- Rb2Bi4Se7 in P2_1/m: r²SCAN+rVV10 net magnetization 0.00 Bohr magnetons per atom
- K3YV2O8 in P-3m1: DFT-r2SCAN net magnetization 0.00 Bohr magnetons per atom
- ZrTa5C5 in C2/m: DFT-r2SCAN net magnetization 0.00 Bohr magnetons per atom
- BaSeO3 in P21/m: DFT-HSE06 net magnetization 0.00 Bohr magnetons per atom
- Ag3Au2Sn in R32: DFT-r2SCAN net magnetization 0.00 Bohr magnetons per atom
- laihunite (Fe3Si2O8): DFT-r2SCAN net magnetization 0.00 Bohr magnetons per atom
- CeRhCd2 in Cmcm: DFT-r2SCAN net magnetization 0.00 Bohr magnetons per atom
- Ni2VTe3 in P2_1/m: DFT-r2SCAN net magnetization 0.00 Bohr magnetons per atom